Calculated properties

Within r²SCAN, an O atom (bonded to 1 In and 3 Zn; 2.90 Å from the defect) at an O vacancy (charge 0; the missing O was bonded to 4 Zn; nearest metals Zn at 1.6 Å, Zn at 1.7 Å, Zn at 1.8 Å, Zn at 2.4 Å and Zn at 3.4 Å) in amorphous In-Zn oxide (In:Zn = 1:2) (remark: such values missed their lab check; a learned potential made the glass) is found to have a ¹⁷O quadrupole coupling constant (C_Q) of 1.99 MHz and an electric-field-gradient (EFG) asymmetry η of 0.39.

Within PBEsol + non-self-consistent spin-orbit coupling on rescaled r²SCAN geometries, a freestanding 1.05-nm-thick (11-20)-oriented thin film of Pd2Al3 (space group #164) (5 atomic layers) is found to have a Fermi-level DOS per atom of 0.330 states/(eV atom).

Within r²SCAN, an O atom (bonded to 1 In, 1 Ga and 1 Zn; 3.51 Å from the defect) at an O vacancy (charge 0; the missing O was bonded to 1 Ga and 3 Zn; nearest metals Zn at 1.2 Å, Ga at 1.9 Å, Zn at 2.3 Å, Zn at 2.6 Å and Zn at 3.6 Å) in amorphous oxide with a metal composition of In:Ga:Zn = 2:1:2 (remark: such values missed their lab check; a learned potential made the glass) is found to have a ¹⁷O quadrupole coupling constant (C_Q) of 5.37 MHz and an electric-field-gradient (EFG) asymmetry η of 0.39.

HF-assisted hydrolysis of the Si–N bond in the silicon nitride cluster model Si(NH2)2(OH)-NHSiH3 in aqueous solution (3 further explicit waters, etchant at 1 mol/L, associative path) was studied in LC-ωPBE-D3(BJ)/SMD//B3LYP-D4 (remark: this method missed its lab check; the change with temperature is unreliable; probably overstates the barrier, as another protonated group would leave first; ωB97M-V's Si-N barriers are far below those from measured etch rates), where its log10 of the Eyring rate constant per bond (s⁻¹) at 80 °C and 1 M etchant equals 2.1.

Within RPBE, AlAs (space group #216) (in tension along [221], other stresses relaxed) (remark: not checked against measurements) is found to have an engineering strain at the peak of the tensile stress–strain curve of 19 %.

Within rev-vdW-DF2, atomic Mo adsorbed on Mo(321) precovered with 16.2 O per nm² (1.11 nm² cell) (remark: this method missed its lab check on clean surfaces) is found to have an E_form relative to bulk Mo of 1.22 eV and an adsorption energy difference from the bare surface (positive if weaker) of 0.69 eV.

The reaction Zn-O + H2 → Zn-H + H-O of one molecule with one Zn-O bond in amorphous ZnSnO3 (at one 2.07 Å bond picked for a low transition state, with the attacked Zn bonded to 4 O, and the leaving O to 3 Zn and 1 Sn at angles of 97°, 111° and 125° to the bond) was studied in transition-state theory on r²SCAN+rVV10 (remark: not checked against measurements; a learned potential made the glass; other bonds change too; the search is unsure in glasses with a metal; reducing the cations instead may be far more favourable; no tunnelling or back reaction), where its lg k at 400 °C (rate constant k in s⁻¹, reactant molecule already beside the bond) equals 10.2 and its lg k at 900 °C (rate constant k in s⁻¹, reactant molecule already beside the bond) equals 11.1.

Within harmonic transition-state theory on optB88-vdW//rev-vdW-DF2, the reaction ScCp3* → ScCp2* + (Cp)* on Al/Sc-terminated Al3Sc(111) precovered with 15.3 Al per nm² (2.03 nm² cell) (remark: the same calculation in rev-vdW-DF2 missed its lab check on clean surfaces' barriers; the surface itself rearranges; the layer rearranges into a higher form than its reference, and a lower one may exist; only an estimate, as no saddle converged; may be too fast, as any rise to the separated fragments isn't counted) is found to have a log10 k_f(200 °C) in s⁻¹ of 5.9, a log10 k_f(300 °C) in s⁻¹ of 7.0, a log10 k_f(400 °C) in s⁻¹ of 7.7 and a log10 γ at 300 °C, γ = reaction probability per gas-surface collision of 0.0.

Within r²SCAN+rVV10, ZrO2:Y,Gd (P21/c monoclinic), Y on 3.12% and Gd on 3.12% of cation sites, compensating vacancies on 1.56% of O sites (stress-free, one quasi-random Zr30YGdO63 cell) (remark: not checked against measurements) is found to have a direction-averaged optical permittivity of 4.79.

A Mg_B center in hexagonal BN (at the measured lattice, charge +1, spin 1, about C3v symmetry, nucleus: N with 2 B at 1.43 Å and 1 Mg at 1.99 Å, with the most spin, mean of 3 alike) was studied in DD-PBE0 on HSE06 geometries, where its isotropic part of the nitrogen-14 hyperfine tensor equals 24.2 MHz, its dipolar hyperfine coupling T of ¹⁴N (A∥ = A_iso + 2T) equals 14.2 MHz, its ¹⁴N NQCC equals 2.95 MHz and its integrated spin magnetization in the atom's Voronoi volume equals 0.547 electrons.

The band of the rock of CH3 bonded to Si (the higher in wavenumber of 2 such; 3 modes per cell) at the reacting site after the step SiMe3(NMe2) → SiMe3* + NMe2* on bare Cu(110) (1.1 nm² cell) was studied in PBEsol (remark: such values missed their lab check in r2SCAN+rVV10; the product may have lower forms), where its intensity-weighted average harmonic wavenumber equals 790 1/cm.

The band of the antisymmetric Si-N stretch of NH2 bonded to two Si (mixed with the bend of NH bonded to two Si; 2 modes per cell) at the reacting site after the step N-MoF5* + NH3 → N-MoF4(NH2)* + HF (earlier: MoF6 binds at N-H and loses F as HF; one surface proton had also moved) on β-Si3N4(0001) with NH2 and NH coverages of 6.0 and 6.0 nm⁻² (1.5 nm² cell) was studied in r²SCAN+rVV10 (remark: such values missed their lab check in r2SCAN+rVV10; the product may have lower forms; less sure, as it couples to atoms that were held), where its intensity-weighted average harmonic wavenumber equals 735 1/cm and its harmonic frequency of the deuterated isotopologue (D replacing H) equals 629 1/cm.

Within r²SCAN+rVV10 with HSE06 band edges, a Ru_Sb center in BiSbTe3 (space group #10) (an ordered alloy, in the growth that favours it most, with chemical potentials relative to the elements of -0.92 eV for Ru and -0.09 eV for Sb) (remark: an unsure finite-size correction; the defect may not keep this charge in a larger cell; not checked against measurements) is found to have a formation energy in the +3 charge state with the Fermi level at the valence band maximum of 2.47 eV, a formation energy in the +2 charge state with the Fermi level at the valence band maximum of 2.21 eV and a formation energy in the +1 charge state with the Fermi level at the valence band maximum of 1.92 eV.

An O atom (bonded to 2 In and 1 Ga; 3.32 Å from the defect) at interstitial H (charge -1; as H on metal; nearest metals In at 1.8 Å, In at 2.3 Å, Ga at 2.5 Å, In at 3.2 Å and Ga at 3.5 Å) in a-InGaO (In:Ga = 2:1) was studied in LAK on r²SCAN geometries (remark: such values missed their lab check; a learned potential made the glass; usually not the lowest form at this charge), where its ¹⁷O quadrupole coupling constant (C_Q) equals 5.05 MHz.

Within LAK on r²SCAN geometries, an O atom (bonded to 3 Ga; 3.14 Å from the defect) at interstitial H (charge +1; as a hydroxyl; nearest metals Ga at 2.5 Å, Zn at 2.6 Å, Ga at 3.2 Å, Zn at 3.3 Å and Ga at 3.3 Å) in amorphous Ga-Zn oxide (Ga:Zn = 2:1) (remark: such values missed their lab check; a learned potential made the glass; includes a lasting rearrangement of the glass) is found to have a ¹⁷O quadrupole coupling constant (C_Q) of 5.55 MHz.

Within HSE06 on r²SCAN+rVV10 geometries, P42/nmc tetragonal HfO2, La on 12.5% of cation sites, compensating O vacancies on 3.12% of O sites (clamped to the polar phase's (001) plane at +2% biaxial strain, in its own lowest orientation, one quasi-random Hf28La4O62 cell) (remark: the same calculation in r2SCAN+rVV10 missed its lab check; the polar phase is strongly distorted; the tetragonal cell is distorted, and is tetragonal only on average) is found to have an energy relative to the polar orthorhombic Pca2_1 film of -12.8 meV per formula unit.

Within r²SCAN+rVV10 on rev-vdW-DF2 geometries, an ordered monolayer of the alkyne C14H26 (C-H* + R-C≡CH → C-CH=CHR*, R = dodecyl) on diamond(111) with complete H termination of the top C atoms, one H each (4.56 molecules per nm², 1 per cell) (remark: this kind of calculation missed its lab check; such changes were mostly too negative) is found to have a coating-induced vacuum level shift without band bending of -0.39 eV.

Within HSE06 on r²SCAN geometries, an O atom (bonded to 2 In and 1 Ga; 2.83 Å from the defect) at an O vacancy (charge +2; the missing O was bonded to 3 Ga; nearest metals Ga at 1.9 Å, Ga at 2.1 Å, Ga at 2.4 Å, Ga at 3.1 Å and In at 3.3 Å) in a-InGaO (In:Ga = 1:2) (remark: such values missed their lab check; a learned potential made the glass) is found to have a ¹⁷O quadrupole coupling constant (C_Q) of 6.53 MHz.

Ba on Hf's site next to S on O's site in monoclinic HfO2 (space group P21/c) (charge +4, at a 3-fold site of O, C1 symmetry) was studied in HSE06 at r²SCAN's lattice, where its average S–O bond length over 3 bonds to the defect S equals 1.539 Å.

Within HSE06, H interstitial near the Si(111) interface with SiO2 (0.8 Å into the Si from interface 1, bonded to 2 Si at charge +1, bonded to 1 Si at charge -1) (remark: one site in one model; its depth differs with its charge) is found to have a total spin magnetization in charge state -1 of 0.00 μB, a shortest bond length of the H atom, to Si, charge state -1 of 1.683 Å and an IAO charge on the hydrogen atom (q = -1) of -0.24 e.

the gas-phase dissociative ionization e⁻ + Se(NEt2)(OH) → Se(NEt2)⁺ + OH + 2 e⁻ was studied in CCSD(T)//ωB97X-D3(BJ) (remark: not checked against measurements), where its 0 K thermochemical threshold energy equals 10.00 eV.

a rearranged form of hydroxylated tetragonal SrTiO3(001), SrO-ended, with OH that bridge two Sr and lattice OH, after replacing 6.6 OH per nm² by Cl (1.21 nm² cell) was studied in r²SCAN+rVV10 (remark: a rebuilt layer, which a real surface needn't reach), where its vacuum-level shift ΔE_vac from the unmodified surface, with the slab-interior potential as reference equals 2.55 eV.

Within HSE06 ΔSCF on r²SCAN+rVV10 geometries, a C atom (in C11H19O2Ti; bonded to 3 H and C; 2.1 Å above the adsorbate-free surface's top heavy atom; one of 2 alike) of the adsorbed product of the step O-Ti(C5Me5)(OMe)2* + H2O → O-Ti(C5Me5)(OH)(OMe)* + MeOH (earlier: Ti(C5Me5)(OMe)3 binds at O-H and loses OMe as MeOH) on (001)-oriented anatase TiO2 after surface hydroxylation (4.7 × 10¹⁴ terminal OH groups/cm²) (coverage 0.78 per nm²) (remark: its lab check passed, but had no case like this; the real surface's full reconstruction is left out; the product may have lower forms) is found to have a binding energy E_b of the carbon 1s level with respect to the vacuum level of the surface without adsorbates (calibrated to one measured line) of 290.60 eV.

Ge_Si-S_C in 4H-SiC (space group #186) (on the hexagonal site of C and the hexagonal site of Si, net spin 0 μB at charge +2 and 1 μB at charge +1) was studied in DD-r²SCAN (remark: the pair isn't bound at some charges; such values missed their lab check), where its vertical defect-to-conduction-band transition energy, initial charge +1 equals 1.56 eV and its vertical emission energy for radiative hole capture at charge state +1 equals 1.95 eV.

the silylation channel of the gas-phase SiH2I2 + SiHCl3 reaction leading to SiH2ISiCl3 + HI was studied in CCSD(T)//ωB97X-D3(BJ) (remark: not checked against measurements), where its enthalpy change from reactants to products at 298 K equals 74.4 kJ/mol.

A C atom (in CH3; bonded to 3 H, and to Ga of the surface) of reacted Pt(MeCp)Me3 (split into C8H13Pt (on Ga and N) and CH3 (on Ga)) on bare GaN (10-10) substrate (coverage 1.01 per nm²) was studied in PBEsol ΔSCF on r²SCAN+rVV10 geometries (remark: its lab check passed, but had no case like this; other products may be lower), where its binding energy E_b of the carbon 1s level with respect to the vacuum level of the surface without adsorbates (calibrated to one measured line) equals 288.54 eV.

Within r²SCAN on r²SCAN+rVV10 geometries, an O atom (bonded to H and C, and to 2 Ta of the surface) of intact adsorbed acetic acid on adsorbate-free Ta(110) (coverage 0.81 per nm²) (remark: at best metastable, as a reacted form is lower) is found to have a ground-state q_Bader(O) of -1.29 e, a Bader charge on O in the core-hole state, including the charge of the hole of -0.89 e and a gain in QTAIM electron population of the adsorbate due to the core hole (exaggerates the charge transfer) of 0.59.

substitutional Si on the C site near the interface of SiO2 on the polar faces of 4H-SiC, model 3 (5.8 Å into the 4H-SiC from interface 2, the C face, (000-1), of 4H-SiC against SiO2, at a site bonded to 4 Si) was studied in TASK (remark: one site in one model; shallow levels aren't counted), where its equilibrium charge state for E_F = E_VBM of 4H-SiC equals 1 e and its defect charge state with the Fermi level at the conduction band edge of 4H-SiC equals 0.00 e.

Within PBEsol ΔSCF on r²SCAN geometries, a Zr atom (bonded to 4 O at 2.08 to 2.23 Å, 1 H at 2.17 Å and 1 Ti at 3.06 Å; bonded to the added H; 2.8 Å into the orthorhombic Hf0.5Zr0.5O2 from the electrode's outer plane that the polarization points towards) at interstitial H (1.8 Å into the orthorhombic Hf0.5Zr0.5O2 from the electrode's outer plane that the polarization points towards) in a stack of TiN(111)/Hf0.5Zr0.5O2/TiN(111) heterostructure with an orthorhombic Hf0.5Zr0.5O2 layer (remark: atoms' shifts narrowly missed their lab check; one small model of the interface; the stack's own moments are left out; a final state screened by an electron from the metal, up to 1 eV under the poorly screened one; the oxide's binding energies are probably too high) is found to have a Zr 3d BE shift vs. ZrF4(g) (solid from E_F, gas from E_vac) of -9.88 eV.

Within DD-r²SCAN, a Ru_Cd center in cubic CdTe (net spin 4 μB at charge 0 and 3 μB at charge -1) (remark: such values missed their lab check) is found to have a ΔE_rel at q = 0, initial geometry q = -1 of 0.13 eV, a dimensionless Huang–Rhys coupling constant S for the defect relaxing in charge state 0 from its charge -1 geometry of 9.7, a 1D effective phonon energy ħΩ, charge 0, 0/-1 CCD of 12 meV, a ΔE_rel at q = -1, initial geometry q = 0 of 0.14 eV, a dimensionless Huang–Rhys coupling constant S for the defect relaxing in charge state -1 from its charge 0 geometry of 9.7 and a 1D effective phonon energy ħΩ, charge -1, 0/-1 CCD of 13 meV.

Within r²SCAN+rVV10//rev-vdW-DF2, CH2OH adsorbed on the MeCp-precovered Ir(211) surface (1.6 MeCp/nm²) (1.82 nm² cell) (remark: the same calculation in rev-vdW-DF2 missed its lab check on clean surfaces) is found to have a formation energy relative to CH4(g), H2O(g) and H2(g) of 0.38 eV.

the ring-opening step cyclo[CCCCHCH]* → CCHCHCC* on Si/Ti-terminated Ti5Si3(0001) was studied in rev-vdW-DF2 (remark: not checked against measurements; the program warned about an electronic state), where its reaction energy with each species adsorbed separately equals 0.89 eV.